| Crystal | Case | Functional | Result |
|---|---|---|---|
| gaseous TiCl(OEt)⁻ | doublet, anion of: chloro(ethoxo)titanium | ωB97X-D3(BJ) | Ti-Cl distance 2.324 Å; Ti-O distance 1.831 Å; Cl-Ti-O angle 178 degrees |
| gaseous TiCl3(acac)⁺ | doublet, cation of: (acetylacetonato)trichlorotitanium | ωB97X-D3(BJ) | Ti-Cl distance (center to ligand) 2.142 Å; shortest Ti-O distance (center to ligand) 2.059 Å; longest Ti-O distance (center to ligand) 2.170 Å; smallest Cl-Ti-Cl angle 102 degrees; largest Cl-Ti-Cl angle 114 degrees; smallest Cl-Ti-O angle 86 degrees |
| transition state of the gas-phase silylation Ti(N(CH3)2)2Cl2 + SiH4 → Ti(N(CH3)2)2(SiH3)Cl + HCl | singlet PES | ωB97X-D3(BJ) | Ti-Cl distance (breaking bond) 2.73 Å; Ti-Cl Mayer bond order (breaking bond) 0.44; H-Si distance (breaking bond) 2.02 Å; H-Si Mayer bond order (breaking bond) 0.17; Ti-Si distance (forming bond) 2.65 Å; Ti-Si Mayer bond order (forming bond) 0.74 |
| gaseous TiCl3(NSi2H6) | NSi2H6: disilylamido | PBE0-D3(BJ) | Ti-Cl distance (centre to ligand) 2.190 Å; Ti-N distance (centre to ligand) 1.837 Å; intrinsic atomic orbital charge on the central Ti 1.23 e; Bader charge on the central Ti 2.09 e |
| transition state of the gas-phase abstraction TiCpCl3 + CH3 → TiCpCl2 + CH3Cl | on the doublet potential energy surface | ωB97X-D3(BJ) | Ti-Cl distance (breaking bond) 2.23 Å; Ti-Cl Mayer bond order (breaking bond) 0.99; C-Cl distance (forming bond) 2.35 Å; C-Cl Mayer bond order (forming bond) 0.30 |
| transition state for the gas-phase silylation reaction TiCl4 + Si2Cl6 → Ti(SiCl3)Cl3 + SiCl4 | singlet PES | ωB97X-D3(BJ) | Ti-Cl distance (breaking bond) 2.53 Å; Ti-Cl Mayer bond order (breaking bond) 0.49; Si-Si distance (breaking bond) 2.74 Å; Si-Si Mayer bond order (breaking bond) 0.43; Ti-Si distance (forming bond) 2.73 Å; Ti-Si Mayer bond order (forming bond) 0.43 |
| reaction intermediate of TiCl4 + AlH(CH3)2 → TiHCl3 + Al(CH3)2Cl (ligand exchange, gas phase) | spin singlet, original and newly formed bonds coexisting | ωB97X-D3(BJ) | Ti-Cl distance (bond that the reaction breaks) 2.37 Å; Ti-Cl Mayer bond order (bond that the reaction breaks) 0.71; Al-H distance (bond that the reaction breaks) 1.69 Å; Al-H Mayer bond order (bond that the reaction breaks) 0.41; Ti-H distance (bond that the reaction forms) 1.83 Å; Ti-H Mayer bond order (bond that the reaction forms) 0.52 |
| gaseous TiCl2(OtBu) | name: (tert-butoxo)dichlorotitanium | ωB97X-D3(BJ) | Ti-Cl distance (center to ligand) 2.227 Å; Ti-O distance 1.742 Å; Cl-Ti-Cl angle 123 degrees; Cl-Ti-O angle 118 degrees |
| gaseous TiCl2(OMe)2 | name: dichlorodimethoxotitanium | ωB97X-D3(BJ) | Ti-Cl distance (center to ligand) 2.212 Å; shortest Ti-O distance (center to ligand) 1.738 Å; longest Ti-O distance (center to ligand) 1.751 Å; Cl-Ti-Cl angle 111 degrees; smallest Cl-Ti-O angle 108 degrees; largest Cl-Ti-O angle 111 degrees |
| gaseous TiCl(OMe) | name: chloro(methoxo)titanium | ωB97X-D3(BJ) | Ti-Cl distance 2.272 Å; Ti-O distance 1.801 Å; Cl-Ti-O angle 174 degrees |
| gas-phase protolysis Ti(N(CH3)2)4 + HCl → Ti(N(CH3)2)3Cl + HN(CH3)2 | - | ωB97X-D3(BJ) | Ti-Cl distance (new bond in the first product) 2.28 Å; Ti-Cl Mayer bond order (new bond in the first product) 0.99; Hirshfeld charge on the Ti in the first product 0.45 e; H-N distance (new bond in the second product) 1.01 Å; H-N Mayer bond order (new bond in the second product) 0.98 |
| gaseous TiCl4(PMe3) | name: tetrachloro(trimethylphosphine)titanium | ωB97X-D3(BJ) | Ti-Cl distance (center to ligand) 2.217 Å; Ti-P distance 2.555 Å; smallest Cl-Ti-Cl angle 98 degrees; largest Cl-Ti-Cl angle 118 degrees; smallest Cl-Ti-P angle 81 degrees; largest Cl-Ti-P angle 179 degrees |
| gas-phase ligand-exchange TS for TiCl4 + SiH2Cl2 → TiHCl3 + SiHCl3 | singlet PES | ωB97X-D3(BJ) | Ti-Cl distance (breaking bond) 2.39 Å; Ti-Cl Mayer bond order (breaking bond) 0.64; Si-H distance (breaking bond) 1.61 Å; Si-H Mayer bond order (breaking bond) 0.47; Ti-H distance (forming bond) 1.78 Å; Ti-H Mayer bond order (forming bond) 0.46 |
| transition state for the gas-phase silylation reaction Ti(CH3)Cl3 + SiH4 → Ti(SiH3)(CH3)Cl2 + HCl | singlet PES | ωB97X-D3(BJ) | Ti-Cl distance (breaking bond) 2.53 Å; Ti-Cl Mayer bond order (breaking bond) 0.54; H-Si distance (breaking bond) 2.03 Å; H-Si Mayer bond order (breaking bond) 0.15; Ti-Si distance (forming bond) 2.61 Å; Ti-Si Mayer bond order (forming bond) 0.78 |